Simulation summary

With r2SCAN ΔSCF on HSE06 geometries, we obtain for an O atom (bonded to 2 Si at 1.61 to 1.67 Å with an angle of 122°; 1.9 Å into the amorphous SiO2 from the interface) in a stack of amorphous SiO2 on rutile SnO2(101) (remark: atoms' shifts narrowly missed their lab check; one small model of the interface; includes this model's interface dipole) a core-level O 1s binding-energy shift (relative to the mean line inside the rutile SnO2) of 0.25 eV.
Calculations on Ga-substituted wurtzite Al<sub>0.75</sub>Sc<sub>0.25</sub>N (8.33% cation-site substitution) ((0001) film, in-plane biaxial strain -1%, a single quasi-random Al<sub>32</sub>Sc<sub>12</sub>Ga<sub>4</sub>N<sub>48</sub> configuration, best (lowest) unconstrained path found for reversing P in 48 f.u.) with r2SCAN+rVV10 (remark: not checked against measurements) yield a switching barrier of 86.9 meV per formula unit.
With ωB97M(2) with measured sublimation enthalpies and rev-vdW-DF2's formation energy of the solid, we obtain for the reaction 6 Al(CH3CH(CH2)CH3)3(g) + Ru(chd)(CO)3(g) → RuAl6(s) + C6H6(g) + 9 CH3CH(CH3)CH3(g) + 9 CH3C(CH2)CH3(g) + 3 CO(g) + H2(g) (chd: 1,3-cyclohexadiene) (remark: the same calculation in ωB97M-V missed its lab check) a reaction enthalpy at 298 K of 0.49 eV.
With r2SCAN, we obtain for a Ga atom (bonded to 4 O at 1.80 to 1.89 Å) (the higher in coupling of 2 such) in reduced-density amorphous InGaZnO<sub>4</sub> (ρ = 5.53 g cm⁻³) (quenched sample no. 5, free of defects) (remark: such values missed their lab check; a learned potential made the glass) a quadrupole coupling C_Q of ⁷¹Ga of 24.6 MHz and a field-gradient asymmetry η of 0.38.
Calculations on interstitial Mo in 4H-silicon carbide with DD-RSH-CAM yield a distance from the Mo atom to its nearest neighbour, C (charge +3) of 2.11 Å, a distance from the Mo atom to its nearest neighbour, C (charge +2) of 2.14 Å, a distance from the Mo atom to its nearest neighbour, Si (charge +1) of 2.18 Å and a distance from the Mo atom to its nearest neighbour, Si (charge 0) of 2.19 Å.
Calculations on the gas-phase reaction SiCl2(OH2) → SiCl2 + H2O with r2SCAN-D4//PBE0-D3(BJ) (remark: not checked against measurements) yield a bond dissociation enthalpy at 298 K of 50.4 kJ/mol.
With HSE06 ΔSCF, we obtain for an O atom (bonded to 2 Si at 1.59 to 1.61 Å with an angle of 134°; 4.1 Å from the defect's centre; 0.7 Å into the amorphous SiO2 from the interface) at an O vacancy (charge 0; 2.7 Å into the amorphous SiO2 from the interface) in a stack of SiO<sub>2</sub> film on Si<sub>3</sub>N<sub>4</sub> (remark: atoms' shifts narrowly missed their lab check; one small model of the interface) a core-level O 1s binding-energy shift (relative to the same atom without the defect) of -0.02 eV.
With r2SCAN+rVV10, we obtain for an unsupported 8-cation-layer Hf<sub>0.5</sub>Zr<sub>0.5</sub>O<sub>2</sub> (011) slab cleaved from the monoclinic P21/c phase (5 H<sub>2</sub>O adsorbed on each side of the slab per 38 Å² cell, alternating Hf and Zr cation planes) (remark: not checked against measurements) a spacing between cation layers 1 and 2 (counted from the surface, mean of both faces) of 1.581 Å, a spacing between cation layers 2 and 3 (counted from the surface, mean of both faces) of 2.126 Å, a spacing between cation layers 3 and 4 (counted from the surface, mean of both faces) of 1.569 Å and a spacing between cation layers 4 and 5 (counted from the surface, mean of both faces) of 2.133 Å.